Computed values

HSE06 hybrid DFT predicts that Al5Zn2Sr(0 1 0) (Immm, #71) (14.6 Å film) has a workfunction of 4.00 eV.
rVV10 predicts that a N-on-C substitution in H3Sn2PCO3Cl2 (P-1, #2) (1 in 4) has a substitution energy of 1.18 eV.
DFT (PBEsol) gives rhombohedral potassium niobium oxide (R3m, #160) a Hill-averaged shear modulus GH of 47.18 GPa, an isotropic Young's modulus in the Voigt–Reuss–Hill (VRH) scheme of 126.6 GPa, a Poisson's ratio from the Hill-averaged bulk and shear moduli of 0.342, a longitudinal wave speed cL in a polycrystal of 6.487 km/s, an aggregate shear-wave velocity VS of 3.182 km/s and an elastic-constant Debye temperature TD of 454.5 K.
mBEEF gives an As-on-S substitution in Cs2SeS2 (Cmc21, #36) (1 in 12) a total spin magnetic moment of the cell of 1.002 μ_B and a highest spin moment of any atom of 0.310 μ_B.
r2SCAN+SOC gives BiAuCa(1 1 0) (F-43m, #216) (14.5 Å film) an E_surf of 0.70 J m⁻².
r2SCAN meta-GGA predicts that PbCa(1 1 0) (P4/mmm, #123) (12.6 Å film) has a workfunction of 3.24 eV.
mBEEF predicts that a neutral Te vacancy (site 3 of 7) in Ge2Sb4STe7 (Cm, #8) (42-atom cell, from the pure elements) (remark: doubtful: it includes the strain energy of another functional's geometry) has an energy of formation of 1.08 eV.
SevenNet-0 (machine-learned potential) gives PbSnLa2O2 (P4mm, #99) a mean atomic volume of 24.5 Å^3/atom.
LAK predicts that Bi2MgGa (P4/mmm, #123) (remark: doubtful: it includes the strain energy of another functional's geometry) has a mixing enthalpy with respect to Pm-3m GaBi3 and Pm-3m GaMg3 of 14.93 meV atom⁻¹.
HSE06 hybrid DFT gives a (0001) surface slab of Au2Pt3 (about 12 Å thick ({111} on the underlying cubic axes), with Pd for the outermost Pt) a calculated Eg of 0.00 eV.
r2SCAN+SOC gives a Hg-on-Al substitution in AlIr7 (Fm-3m, #225) (1 in 4) a density of states within about 0.4 eV of the Fermi energy of 0.792 states/eV per atom.
WC predicts that a Ce-on-Sr substitution in strontium stannate (Imma, #74) (25% Ce) (remark: doubtful: the moment doesn't fit the electron count, so bands are partly filled on this k-mesh) has a total spin magnetic moment of the cell of 0.913 μ_B and a highest spin moment of any atom of 0.884 μ_B.